Computed values

* W2Ru3Ni (Cm): HSE06 mean density of states in a window of roughly ±0.2 eV centred on EF 0.707 states/eV per atom
* TiVN2 (R-3m), -2.25% biaxial strain in the (0001) plane: revTPSS mean density of states in a window of roughly ±0.2 eV centred on EF 0.584 states/eV per atom
* Hf3SiC (No. 63), -2.4% biaxial strain in the (001) plane: r2SCAN mean density of states in a window of roughly ±0.2 eV centred on EF 0.489 states/eV per atom, energy relative to the unstrained structure 20.48 meV atom⁻¹, mean in-plane stress σ∥ (positive = tensile) -8.637 GPa
* FeMn (Pmma): revTPSS (remark: doubtful) mean density of states in a window of roughly ±0.2 eV centred on EF 1.177 states/eV per atom, average Fermi velocity 3.077 10⁵ m/s
* triniobium aluminide (Nb3Al) (No. 123), +3% shear strain between [110] and [001]: r2SCAN mean density of states in a window of roughly ±0.2 eV centred on EF 0.625 states/eV per atom, energy relative to the unstrained structure 2.392 meV atom⁻¹, shearing stress 1.531 GPa
* Cu3AuSn6 (No. 166), on the lattice of Pd3AuSn6: vdW-DF-C09 mean density of states in a window of roughly ±0.2 eV centred on EF 0.446 states/eV per atom
* BaNbS3 (No. 221): AM05 mean density of states in a window of roughly ±0.2 eV centred on EF 0.285 states/eV per atom
* MoIrCo (P21/m): LDA mean density of states in a window of roughly ±0.2 eV centred on EF 0.896 states/eV per atom
* RbAg3I6 (No. 65), at 6 GPa: r2SCAN mean density of states in a window of roughly ±0.2 eV centred on EF 0.488 states/eV per atom
* Ti3Si5Ge (No. 5): LDA mean density of states in a window of roughly ±0.2 eV centred on EF 0.419 states/eV per atom
* PbAg2AlSe4 (No. 23): HSEsol mean density of states in a window of roughly ±0.2 eV centred on EF 0.232 states/eV per atom
* Ru3Ir2Ni2 (No. 166), -1% biaxial strain in the (10-10) plane: PBEsol mean density of states in a window of roughly ±0.2 eV centred on EF 1.234 states/eV per atom, energy relative to the unstrained structure 5.217 meV atom⁻¹, mean in-plane stress σ∥ (positive = tensile) -6.608 GPa
* PdPtCoTe6 (No. 149): HSE06 mean density of states in a window of roughly ±0.2 eV centred on EF 0.212 states/eV per atom
* 1T-silicon ditelluride, +2.4% uniaxial strain along [1-100]: rVV10 mean density of states in a window of roughly ±0.2 eV centred on EF 0.542 states/eV per atom, average Fermi velocity 4.666 10⁵ m/s, energy relative to the unstrained structure 2.585 meV atom⁻¹, applied uniaxial stress (σ > 0 for tension) 1.001 GPa
* NiBeZn2S4 (I-42m): r2SCAN mean density of states in a window of roughly ±0.2 eV centred on EF 0.367 states/eV per atom, spin polarization near EF -99.85 %, highest spin moment of any atom 1.342 μB
* LiMoPO (No. 51), +2.4% biaxial strain in the (100) plane, other dimensions held: OFR2 mean density of states in a window of roughly ±0.2 eV centred on EF 0.640 states/eV per atom, energy relative to the unstrained structure 10.10 meV atom⁻¹, mean in-plane stress σ∥ (positive = tensile) 3.861 GPa
* ZrTaPt8 (No. 65): rMS-RPBEl (remark: doubtful: the k-mesh, or the interpolation on it, may be too coarse) mean density of states in a window of roughly ±0.2 eV centred on EF 1.189 states/eV per atom
* Sc2C (P-3m1), at 8 GPa: LDA mean density of states in a window of roughly ±0.2 eV centred on EF 0.883 states/eV per atom, average Fermi velocity 2.032 10⁵ m/s
* Pd7Al (I4/mmm): LAK mean density of states in a window of roughly ±0.2 eV centred on EF 1.004 states/eV per atom
* Ni2AuAgPb4 (P2/m), on the lattice of Ni2AuAgSn4: r2SCAN mean density of states in a window of roughly ±0.2 eV centred on EF 0.443 states/eV per atom
* HfTaV2Ge2 (No. 99): MS-B86bl mean density of states in a window of roughly ±0.2 eV centred on EF 0.363 states/eV per atom
* Y2Zn2In (No. 127): r2SCAN-L (remark: doubtful) mean density of states in a window of roughly ±0.2 eV centred on EF 0.791 states/eV per atom
* Ru8Cu (No. 139): PBEsol mean density of states in a window of roughly ±0.2 eV centred on EF 0.882 states/eV per atom, arithmetic mean of the Voigt and Reuss shear moduli 179.7 GPa, E_Hill 451.8 GPa, C11 557.7 GPa, C12 153.2 GPa, C13 218.7 GPa
* InAl2 (No. 164), -3% biaxial strain in the (0001) plane: vdW-DF-cx mean density of states in a window of roughly ±0.2 eV centred on EF 0.401 states/eV per atom, average Fermi velocity 12.96 10⁵ m/s